The (201) surface of BaAg2Te2 (space group Pnma) was studied in r²SCAN (remark: perhaps lowered by a distortion), where its γ_surf equals 0.44 J/m2.